| crystal | symmetry | method | result |
|---|---|---|---|
| orthorhombic Sn4CuCoSr2 | No. 38 | r2SCAN | Bader partial charge averaged over Sr sites 1.39 e; Bader partial charge averaged over Co sites -0.34 e; Bader partial charge averaged over Cu sites -0.46 e; Bader partial charge averaged over Sn sites -0.49 e |
| TaMoIrPt | Pmmm | r2SCAN | calculated energy gap 0.00 eV |
| Li4MnCl6F | I-4m2 | r²SCAN+U | magnetic moment 0.33 μ_B/atom |
| monoclinic NpK2Br4Cl2 | No. 12 | r²SCAN+rVV10 | Np–Cl nearest-neighbor distance 2.59 Å; Np–Br nearest-neighbor distance 2.76 Å; K–Cl nearest-neighbor distance 3.12 Å |
| rhombohedral PaAcCa2Se6 | No. 146 | r²SCAN+rVV10 | ΔE_hull 97 meV/atom; atomisation energy per atom 5.11 eV per atom; calculated density 5.43 g/cc; E_form (SOC) -1.984 eV per atom |
| ScMgAgAl | F-43m | r2SCAN | imaginary dielectric function ε_2 (interband only) at 0.5 eV 12; imaginary dielectric function ε_2 (interband only) at 0.75 eV 15; imaginary dielectric function ε_2 (interband only) at 1 eV 35; imaginary dielectric function ε_2 (interband only) at 1.25 eV 32; imaginary dielectric function ε_2 (interband only) at 1.5 eV 18; imaginary dielectric function ε_2 (interband only) at 2 eV 13 |
| monoclinic RuLaCa2C4 | No. 12 | r2SCAN | imaginary dielectric function ε_2 (interband only) at 3 eV 8.8; imaginary dielectric function ε_2 (interband only) at 5 eV 5.2 |
| MgGaAlF6 | P312 | r2SCAN | Bader partial charge averaged over Mg sites 1.79 e; Bader partial charge averaged over Ga sites 0.95 e; Bader partial charge averaged over Al sites 2.63 e; Bader partial charge averaged over F sites -0.90 e |